Calculated properties

compound & symmetry & system & theory & remark & result \\
\hline
YAg2GaS4 & P1 & Va_S, under growth conditions most conducive to the defect, on the 1a site at (0.35, 0.31, 0.65) & r2SCAN with HSE06 band edges & further charges may be stable & E_form (EF at midgap) 1.88 eV \\
corundum (aluminium oxide) & - & (Ge_Al–Hf_Al) defect complex & HSE06 & - & metastable E(2+/+) - E_VBM 5.22 eV; metastable E_CBM - E(2+/+) 2.89 eV; metastable E(+/0) - E_VBM 4.19 eV; metastable E_CBM - E(+/0) 3.92 eV \\